First-principles data

With r2SCAN, we obtain for Zn4Cr3Hf5N4 (Cm) a density of states N(E) averaged over approximately EF ± 0.4 eV of 0.420 states/eV per atom, an electron spin polarization in an energy window around EF of 8.39 % and a maximum spin magnetic moment on a single atom of 2.695 μB. Calculations on a neutral Si interstitial in Ga4Ba3Si2 (C2/m) (supercell size: 27 atoms) with BEEF-vdW yield a density of states N(E) averaged over approximately EF ± 0.4 eV of 0.438 states/eV per atom. With PBEsol, we obtain for Ga substituting for Co in MnRhCoGe (F-43m) (12.5% Ga) a density of states N(E) averaged over approximately EF ± 0.4 eV of 0.440 states/eV per atom, an electron spin polarization in an energy window around EF of 17.47 %, a net spin magnetisation per cell of 39.58 μB and a maximum spin magnetic moment on a single atom of 3.362 μB. Calculations on a neutral vacant Nb site in Z-phase CrNbN (supercell size: 24 atoms) with HSE06 yield a density of states N(E) averaged over approximately EF ± 0.4 eV of 0.280 states/eV per atom. With MS-PBEl, we obtain for a neutral Co antisite on the Nb site (next to 12 Co, 3 Nb and 1 Ta) in ordered Ta0.25Nb0.75Co2 (P3m1) (supercell size: 36 atoms) a density of states N(E) averaged over approximately EF ± 0.4 eV of 1.190 states/eV per atom, an electron spin polarization in an energy window around EF of -8.94 %, a net spin magnetisation per cell of 33.38 μB and a maximum spin magnetic moment on a single atom of 1.632 μB. Calculations on a neutral vacant Si site (next to 1 Ni, 3 Si and 3 Ti) in Ni2TiSi6 (P-3m1) (supercell size: 36 atoms) with vdW-DF-cx yield a density of states N(E) averaged over approximately EF ± 0.4 eV of 0.341 states/eV per atom. Calculations on NbTaTi (P3m1) with GAM yield a density of states N(E) averaged over approximately EF ± 0.4 eV of 1.579 states/eV per atom. Calculations on a neutral Sn vacancy (site 3 of 4) in MgLa2Sn9 (P4/mmm) (24-atom cell) with MS-PBEl yield a density of states N(E) averaged over approximately EF ± 0.4 eV of 0.552 states/eV per atom. With rVV10, we obtain for a substitutional Cl impurity at the S site (next to 1 Ti) in Sn3Ti2S6Se4 (P-1) (1 of 12 replaced) a density of states N(E) averaged over approximately EF ± 0.4 eV of 0.206 states/eV per atom. Calculations on Cr substituting for As in Cu3AsSe4 (I-42m) (1 in 4) with HSE06 yield a density of states N(E) averaged over approximately EF ± 0.4 eV of 0.241 states/eV per atom, an electron spin polarization in an energy window around EF of 5.16 %, a net spin magnetisation per cell of 1.701 μB and a maximum spin magnetic moment on a single atom of 2.994 μB. Calculations on Ir3MnLa2 (R-3m) with PBEsol yield a density of states N(E) averaged over approximately EF ± 0.4 eV of 0.693 states/eV per atom, an electron spin polarization in an energy window around EF of -9.81 % and a maximum spin magnetic moment on a single atom of 2.856 μB. Calculations on alpha-Ta2C with r2SCAN yield a density of states N(E) averaged over approximately EF ± 0.4 eV of 0.250 states/eV per atom, an arithmetic mean of the Voigt and Reuss shear moduli of 148.3 GPa, an aggregate Young's modulus Y (VRH) of 376.7 GPa, a second-order elastic constant C11 of 492.8 GPa, a second-order elastic constant C12 of 172.8 GPa and a second-order elastic constant C13 of 147.4 GPa. With r2SCAN+SOC, we obtain for Mo3W2Ta3P8 (Pm) a density of states N(E) averaged over approximately EF ± 0.4 eV of 0.384 states/eV per atom. Calculations on WOBr2I2 (C2/m) with HSE06 yield a density of states N(E) averaged over approximately EF ± 0.4 eV of 0.087 states/eV per atom. Calculations on a substitutional Cu impurity at the Fe site in Fe2Nb (Fd-3m) (1 of 16 replaced) with r2SCAN yield a density of states N(E) averaged over approximately EF ± 0.4 eV of 1.078 states/eV per atom, an electron spin polarization in an energy window around EF of 20.18 % and a maximum spin magnetic moment on a single atom of 2.490 μB. Calculations on a substitutional In impurity at the Zn site in ordered BaMg0.75Zn0.25 (P4/mmm) (1 of 4 replaced) with HISS yield a density of states N(E) averaged over approximately EF ± 0.4 eV of 0.782 states/eV per atom.